| Compound | Case | Theory | Remark | Lowest harmonic frequency in the band [cm⁻¹] | Harmonic wavenumber of the highest mode in the band [cm⁻¹] |
|---|---|---|---|---|---|
| otherwise H-terminated Si(110) | band of the bend of SiH bonded to three Si (6 modes per cell) at the reacting site after the step SiH2Cl2(g) → SiHCl2* + H* (at two bonded surface atoms (bare Si and bare Si)), 1.3 nm² cell | r2SCAN+rVV10 | the product may have lower forms | 615 | 651 |